Simulation summary

* amorphous ternary oxide containing gallium and zinc in a mole ratio of 1 to 2, H atom (neighbours Zn at 1.81 Å (which has 4 O); nearest O at 2.17 and 2.25 Å) with the most spin in its sphere at interstitial H (charge 0; as H on metal; nearest metals Zn at 1.8 Å, Zn at 2.3 Å, Zn at 2.4 Å, Ga at 2.7 Å and Ga at 2.8 Å): LAK on r2SCAN geometries (remark: a learned potential made the glass; the structure isn't a minimum in HSE06; this form is never the stable one in HSE06) net s spin on the atom (in its PAW sphere) 0.262 electrons
* amorphous mixed oxide of indium, gallium and zinc in the atomic proportions 3:1:2, Zn atom (neighbours O at 1.88, 1.98 and 2.04 Å; nearest metal In at 2.95 Å; 2.06 Å from the defect) at an O vacancy (charge +1; the missing O was bonded to 1 In, 1 Ga and 2 Zn; nearest metals Ga at 2.0 Å, Zn at 2.1 Å, Zn at 2.3 Å, In at 2.6 Å and Ga at 3.3 Å): r²SCAN (remark: a learned potential made the glass; this form is never the stable one in HSE06) net s spin on the atom (in its PAW sphere) 0.039 electrons, net p spin on the atom (in its PAW sphere) 0.040 electrons, net d spin on the atom (in its PAW sphere) 0.002 electrons
* amorphous mixed oxide of indium, gallium and zinc in the atomic proportions 2:3:1, O atom (neighbours Zn at 2.00 Å (which has 4 O), In at 2.19 Å (6 O), In at 2.23 Å (4 O), In at 2.25 Å (6 O); 3.45 Å from the defect) at an O vacancy (charge +1; the missing O was bonded to 1 In, 1 Ga and 1 Zn; nearest metals In at 1.9 Å, Zn at 2.3 Å, Ga at 2.6 Å, In at 3.0 Å and In at 3.2 Å): LAK on r2SCAN geometries (remark: a learned potential made the glass; this form is never the stable one in HSE06) net s spin on the atom (in its PAW sphere) 0.006 electrons, net p spin on the atom (in its PAW sphere) 0.044 electrons
* amorphous In-Ga-Zn oxide (In:Ga:Zn = 1:2:1), O atom (neighbours Ga at 1.86 Å (which has 3 O), Ga at 1.97 Å (5 O), In at 2.13 Å (5 O); 2.78 Å from the defect) at an O vacancy (charge +1; the missing O was bonded to 2 Ga and 1 Zn; nearest metals Zn at 1.8 Å, Ga at 1.8 Å, Ga at 2.9 Å, Ga at 3.2 Å and Ga at 3.2 Å): LAK on r2SCAN geometries (remark: a learned potential made the glass; this form is never the stable one in HSE06) net s spin on the atom (in its PAW sphere) 0.004 electrons, net p spin on the atom (in its PAW sphere) 0.043 electrons
* amorphous mixed oxide of indium, gallium and zinc in the atomic proportions 5:1:6, Ga atom (neighbours O at 1.84, 1.85, 1.86 and 1.87 Å; nearest metal Zn at 2.96 Å; 4.48 Å from the defect) at an O vacancy holding two H (charge +1; as one H on metal and a hydroxyl; the missing O was bonded to 2 In and 1 Ga; nearest metals Ga at 1.9 Å, In at 2.4 Å, In at 2.5 Å, Zn at 3.2 Å and Zn at 3.7 Å): LAK on r2SCAN geometries (remark: a learned potential made the glass; this form is never the stable one in HSE06) net s spin on the atom (in its PAW sphere) 0.004 electrons, net p spin on the atom (in its PAW sphere) 0.004 electrons, net d spin on the atom (in its PAW sphere) 0.001 electrons
* amorphous In-Ga-Zn oxide (In:Ga:Zn = 2:1:3), Zn atom (neighbours O at 2.01, 2.01, 2.05 and 2.07 Å; H at 1.69 Å; nearest metal Ga at 2.86 Å; 1.69 Å from the defect) at interstitial H (charge 0; as H on metal; nearest metals Zn at 1.7 Å, Zn at 1.7 Å, Zn at 2.6 Å, Zn at 2.8 Å and Zn at 3.1 Å): HSE06 on r2SCAN geometries (remark: a learned potential made the glass; this form is never the stable one in HSE06) net s spin on the atom (in its PAW sphere) -0.012 electrons, net p spin on the atom (in its PAW sphere) -0.007 electrons, net d spin on the atom (in its PAW sphere) 0.083 electrons
* non-crystalline InGaZnO₄, H atom (neighbours Ga at 1.56 Å (which has 4 O); nearest O at 2.82 and 2.83 Å) at an O vacancy holding one H (charge 0; as H on metal; the missing O was bonded to 2 Ga and 1 Zn; nearest metals Ga at 1.9 Å, Zn at 2.5 Å, Ga at 2.9 Å, Ga at 3.0 Å and In at 3.6 Å): HSE06 on r2SCAN geometries (remark: a learned potential made the glass; this form is never the stable one in HSE06) net s spin on the atom (in its PAW sphere) 0.001 electrons
* amorphous mixed oxide of indium, gallium and zinc in the atomic proportions 1:1:4, Zn atom (neighbours O at 1.92, 1.95, 1.99 and 2.12 Å; nearest metal Ga at 2.87 Å; 2.28 Å from the defect) at an O vacancy holding one H (charge 0; as H on metal; the missing O was bonded to 4 Zn; nearest metals Zn at 1.5 Å, Zn at 2.3 Å, Zn at 2.9 Å, Zn at 3.1 Å and Zn at 3.2 Å): r²SCAN (remark: a learned potential made the glass; it may ionize in a larger cell; this form is never the stable one in HSE06) net s spin on the atom (in its PAW sphere) 0.003 electrons, net p spin on the atom (in its PAW sphere) 0.004 electrons, net d spin on the atom (in its PAW sphere) 0.007 electrons
* amorphous ternary oxide containing gallium and zinc in a mole ratio of 1 to 5, Zn atom (neighbours O at 1.91, 1.95 and 1.95 Å; nearest metal Zn at 2.77 Å; 3.96 Å from the defect) at an O vacancy holding one H (charge 0; as H on metal; the missing O was bonded to 4 Zn; nearest metals Zn at 1.8 Å, Zn at 1.8 Å, Zn at 2.2 Å, Zn at 2.7 Å and Zn at 3.3 Å): LAK on r2SCAN geometries (remark: a learned potential made the glass; it may ionize in a larger cell; this form is never the stable one in HSE06) net s spin on the atom (in its PAW sphere) 0.041 electrons, net p spin on the atom (in its PAW sphere) 0.050 electrons, net d spin on the atom (in its PAW sphere) 0.011 electrons
* amorphous Ga-Zn oxide (Ga:Zn = 5:1), O atom (neighbours Ga at 1.78 Å (which has 3 O), Ga at 1.90 Å (5 O), Ga at 2.00 Å (5 O); 3.18 Å from the defect) at an O vacancy (charge +1; the missing O was bonded to 2 Ga and 1 Zn; nearest metals Ga at 1.9 Å, Ga at 1.9 Å, Zn at 2.6 Å, Ga at 3.1 Å and Ga at 3.3 Å): HSE06 on r2SCAN geometries (remark: a learned potential made the glass; this form is never the stable one in HSE06) net s spin on the atom (in its PAW sphere) 0.003 electrons, net p spin on the atom (in its PAW sphere) 0.059 electrons
* amorphous mixed oxide of indium, gallium and zinc in the atomic proportions 2:1:1, In atom (neighbours O at 2.04, 2.11, 2.13 and 2.13 Å; H at 1.86 Å; nearest metal In at 3.27 Å; 1.86 Å from the defect) at interstitial H (charge 0; as H on metal; nearest metals In at 1.9 Å, Ga at 2.5 Å, In at 3.0 Å, Zn at 3.2 Å and In at 3.3 Å): r²SCAN (remark: a learned potential made the glass; the structure isn't a minimum in HSE06; this form is never the stable one in HSE06) net s spin on the atom (in its PAW sphere) -0.019 electrons, net p spin on the atom (in its PAW sphere) 0.000 electrons, net d spin on the atom (in its PAW sphere) 0.037 electrons
* amorphous mixed oxide of indium, gallium and zinc in the atomic proportions 4:1:1, In atom (neighbours O at 2.03, 2.06, 2.10 and 2.14 Å; nearest metal Ga at 3.41 Å; 4.33 Å from the defect) at an O vacancy (charge +1; the missing O was bonded to 4 In; nearest metals In at 1.8 Å, In at 2.1 Å, In at 2.2 Å, In at 2.6 Å and In at 3.6 Å): LAK on r2SCAN geometries (remark: a learned potential made the glass; this form is never the stable one in HSE06) net s spin on the atom (in its PAW sphere) 0.002 electrons, net p spin on the atom (in its PAW sphere) 0.001 electrons, net d spin on the atom (in its PAW sphere) 0.000 electrons